* beryllium (P63/mmc, hexagonal): r2SCAN magnetic moment 0.00 μB/atom